Computed values

Compound & Space group & Case & Theory & Remark & Result \\
\hline
LiAgF2 & R-3m & (10-10) surface, 5.1 Å film & GGA-PBEsol & - & computed smallest direct gap 2.256 eV \\
WN & P63mc, #186 & (10-10) facet, 10.0 Å thick film & PET-OMAD-S (machine-learned potential) & - & surface energy 1.26 J/m² \\
Cd2SnO4 & Pbam & (010) surface, 5.1 Å film & PBE+D3 & - & electron affinity 4.72 eV \\
HfSnO4 & - & slab cut parallel to the (010) plane, t_film ≈ 7 Å, surface ∥ parent {100}_tet, S replacing the outermost O & GGA-PBEsol & - & ionization potential 6.70 eV \\
PaIr3 & P4/mmm, #123 & neutral Pa on the Ir site (Pa_Ir) (site 2 of 2), (001)-oriented, in-plane biaxial strain of +2.4%, supercell size 32 atoms & GGA-PBEsol & - & mean outward shift of the defect site's first shell of neighbours 0.058 Å; largest shift of a host atom 0.110 Å \\
Ca2Ag7 & Cmcm, #63 & (001) facet, 7.1 Å thick film & SCAN & - & density of states within about 0.2 eV of the Fermi level 0.283 states/eV per atom \\
Pt3Zn3Al2 & Pm, #6 & neutral Pt vacancy (V_Pt) (site 2 of 3), 32-atom simulation cell & r²SCAN & - & mean outward shift of the defect site's first shell of neighbours -0.011 Å; largest shift of a host atom 0.189 Å \\
K2TaNbO6 & R3m, #160 & Ti dopant on a Nb site (Ti_Nb), 1 of 4 replaced & GGA-PBE & - & substitution energy 1.52 eV \\
TiCrH & Amm2 & (110) surface, 6.2 Å film & GGA-PBE & doubtful & density of states within about 0.2 eV of the Fermi level 0.893 states/eV per atom \\
ZrTiSi2 & P21/m, #11 & - & r²SCAN & - & density of states within about 0.4 eV of the Fermi level 0.349 states/eV per atom \\
Li3As & P6/mmm & neutral Li vacancy (6-fold site), 32-atom cell & PBE0 & - & computed gap between filled and empty levels 0.000 eV \\
LiAc4HgGe2 & R-3m & Zn substituting for Hg, 1 in 4 & GGA-PBEsol & - & density of states within about 0.4 eV of the Fermi level 0.829 states/eV per atom \\